Q: What does HSE06 give for PbCd₂ZnSe₄ [Pm] (-2.4% biaxial strain in the (001) plane)?
A: The distance from zinc to the furthest atom in its first coordination sphere is 2.555 angstrom and the ε_⊥ (normal to the (001) plane) is 1.564 %.